DFT results

When an inhibitor layer of (dimethylamino)trimethylsilane (bound by SiMe3(NMe2) + H* → SiC3H9* + C2H7N) on amorphous WO₃ with 4.1 OH/nm² (model of the native oxide on W) (lateral cell area: 1.46 nm²) is calculated with ωB97M-V//r²SCAN+rVV10 (remark: r2SCAN+rVV10 missed its lab check on layers' densities and losses; one patch of a glass that a learned potential made; sensitive to the site), the number of molecules per unit area at saturation (until sites run out or further molecules gain over 1.0 eV less than the first) is 2.7 molecules per nm². When interstitial Ag in alpha-quartz SiO2 [P3221] (charge 0, spin 1/2, about C2 symmetry, nucleus: O with 2 Si at 1.60 to 1.63 Å, 3.68 Å from the atom with the most spin, mean of 2 alike) is calculated with HSE06 (remark: this charge is never the stable one), the isotropic part of the ¹⁷O hyperfine tensor is -10.0 MHz, the ¹⁷O axial hyperfine parameter b with A∥ = a + 2b is -1.51 MHz, the CQ(¹⁷O) is -5.34 MHz, the EFG asymmetry parameter η is 0.49, the spin-up minus spin-down electron count in the atom's Voronoi cell is 0.011 electrons and the integrated s spin density inside the atomic PAW sphere is 0.001 electrons. When an O atom (in MoO2; bonded to Mo, and to 3 W of the surface; one of 2 alike) of the adsorbed product of the step MoO2Cl* → MoO2* + Cl* (earlier: MoO2Cl2 dissociates at its bond to Cl) on bare (110)-oriented tungsten surface (surface coverage 0.88 nm⁻²) is calculated with RPBE ΔSCF on r²SCAN+rVV10 geometries (remark: its lab check passed, but had no case like this; the product may have lower forms), the O 1s core-level binding energy relative to EF (calibrated against one experimental peak) is 530.96 eV. When an O atom (bonded to C, and to 2 Rh of the surface) of intact adsorbed HCHO on bare Rh(111) (coverage 1.01 per nm²) is calculated with RPBE ΔSCF on r²SCAN+rVV10 geometries, the O 1s core-level binding energy relative to EF (calibrated against one experimental peak) is 530.56 eV. When the aqueous ZrF₃-OZr(OH)₃ + F⁻ reaction (Zr–O cleavage, ZrO₂ cluster model) (plus 3 explicit H2O, etchant conc. 1 M, route beginning with attachment of the incoming group to the metal) is calculated with ωB97M-V/SMD//B3LYP-D4 (remark: this method missed its lab check; the metal has fewer neighbors than in many solids, so may react far more easily than its film; the metal may hold too few waters; ωB97M-V's barriers on metals are below measured ones; forms with a further bridge, which can be much lower, were left out), the overall free-energy barrier ΔG‡ (25 °C, largest climb from the reactants or any earlier minimum) is 69.2 kJ mol⁻¹ and the log10 of the reaction rate per bond in 1/s from the Eyring equation at 25 °C with 1 M etchant is 0.7. We ran rev-vdW-DF2//r²SCAN+rVV10 on fluorinated α-Al₂O₃(0001) (15.3 bridging F/nm²) with adsorbed N₂O (associative (non-dissociative) adsorption at 0.73 nm⁻²) (remark: not checked against measurements) and found that its ΔE_ads (negative means binding) is -0.14 eV. We ran LDA + Kubo-Greenwood on PBEsol geometries on chemical (antisite) disorder in V₃Si [Pm-3n, no. 223] (LRO parameter 0.75, ordered = 1, random = 0, no phonons, orientation-averaged) (remark: not checked against measurements) and found that its electrical resistivity in the T → 0 limit is 106 μΩ-cm. We ran rev-vdW-DF2//r²SCAN+rVV10 on the reaction GaCH3(g) + H* → GaH(CH3)* (insertion in a surface bond) at a surface Al atom on hydrogen-terminated AlN(0001) surface (three out of four top-layer atoms carry H, 1.00 nm² simulation cell) (remark: not checked against measurements) and found that its reactant adsorption energy (negative if bound) is -2.53 eV.